Compound, System, Theory, Remark, Result
bare (110) face of GaAs, "Cl atom (bonded to Cl, and to Ga of the surface) of intact adsorbed Cl2, θ = 0.74 nm⁻²", r²SCAN ΔSCF on r²SCAN+rVV10 geometries, "not checked against measurements; at best metastable, as a reacted form is lower", initial-state part of the Cl 2p3/2 shift (relative to Cl bonded to Cl in gaseous Cl2) -0.13 eV
adsorbate-free β-Si3N4(10-10), "Cl atom (bonded to H, and to Si of the surface) of intact adsorbed HCl, θ = 0.76 nm⁻²", r²SCAN ΔSCF on r²SCAN+rVV10 geometries, "not checked against measurements; at best metastable, as a reacted form is lower", initial-state part of the Cl 2p3/2 shift (relative to Cl bonded to H in gaseous HCl) 2.89 eV